Simulation summary

Compound, Case, Method, Remark, Core-electron binding energy shift ΔCEBE of Ga 2p from the Ga mean in the defect-free film [eV]
low-density non-crystalline InGaZnO₄ (mass density 4.75 g/cm³), "Ga atom (neighbours O at 1.86, 1.86 and 1.86 Å; H at 1.54 Å; nearest metal Zn at 3.16 Å; 1.54 Å from the defect) at an O vacancy holding two H (charge 0; as two H on metals; the missing O was bonded to 2 In, 1 Ga and 1 Zn; nearest metals Zn at 2.0 Å, Ga at 2.4 Å, In at 2.5 Å, In at 2.5 Å and Ga at 3.3 Å)", LAK ΔSCF on r2SCAN geometries, not checked against measurements; a learned potential made the glass, -0.22